Calculated properties

With DFT (r2SCAN), we obtain for GaAlO₃ (P2₁/m, No. 11) an atomic volume of 11 A^3/atom.
Calculations on Cu₂Al₃ (C2/m, No. 12) with DFT (PBEsol) yield an atomic volume of 14 A^3/atom.
With DFT (PBEsol), we obtain for FeNiB₂ (P2₁/m, No. 11) an atomic volume of 8 A^3/atom.
Calculations on ordered In₀.₂Ga₀.₂Al₀.₆P (R3m, No. 160) with DFT (PBEsol) yield an atomic volume of 21 A^3/atom.
Calculations on Hf2NbZr3GeSi2 (Amm2) with hybrid DFT (HSE06) yield an atomic volume of 19 A^3/atom.
Calculations on LiAlP₂S₆ (C2/c, No. 15) with r2SCAN+D3(BJ) yield an atomic volume of 20 A^3/atom.
With DFT (PBEsol), we obtain for ordered LaPtSi₁.₅Ge₀.₅ (Amm2, No. 38) an atomic volume of 20 A^3/atom.
With DFT (r2SCAN), we obtain for FeRh2Pt (I-4m2) an atomic volume of 14 A^3/atom.